At the transition-state theory on r2SCAN+rVV10 level, the reaction [C4H11O2Si]* + Mo(CO)6 → [C4H11O2Si]Mo(CO)5* + CO at a full inhibitor layer of butyltrihydroxysilane (bound by Si(nBu)(OH)3 + H* → SiC4H11O2* + H2O; 2.8 per nm²) on amorphous SiO₂ surface with an OH density of 4.1 nm⁻² (1.45 nm² cell, gas at 10 Pa) (remark: not checked against measurements; an unconfirmed saddle; one patch of a glass that a learned potential made; the separated products may be too high; the slab has a lower form; with estimated vibrations) shows a log10 of the net rate per site in s⁻¹ at 150 °C, ignoring competing reactions of -9.3, a log10 of the net rate per site in s⁻¹ at 250 °C, ignoring competing reactions of -7.6 and a log10 of the net rate per site in s⁻¹ at 350 °C, ignoring competing reactions of -6.4.